Compound	Case	Functional	Remark	Result
clean amorphous InGaZnO4	surface Zn atom (bonded to 3 O, and to F of the adsorbate; 1.7 Å below the adsorbate-free surface's top heavy atom) beside intact adsorbed SiF4, areal coverage of 0.86 per square nanometer	r2SCAN+rVV10	one small patch, and a learned potential made the glass	distance from Zn to its nearest bonded O neighbour 1.91 Å; d_max(Zn–O) 2.02 Å; Zn(surface)-F(adsorbate) bond distance 1.99 Å
amorphous SiO2 with 4.1 OH per nm²	band of the bend of OH bonded to Si (mixed with the Si-O stretch of OH bonded to Si; motion of the slab's own bonds; the lower in wavenumber of 2 such; one mode per cell) at the reacting site before the step O-H* + SiCl4 → O-SiCl3* + HCl, 1.5 nm² cell	r2SCAN+rVV10	not checked against measurements; one small patch, and a learned potential made the glass; less sure, as it couples to atoms that were held	infrared intensity I⊥ (per cell, field perpendicular to the surface plane) 20 km/mol